Computed values

formula	symmetry	functional	V(300 K) from r2SCAN with phonon contributions [A^3/atom]
MgMn4S5	I4/mmm	r²SCAN, at 300 K with vibrations	17.61
yttrium thorium nitride Y₃Th₆N₈	#162	r²SCAN, at 300 K with vibrations	17.52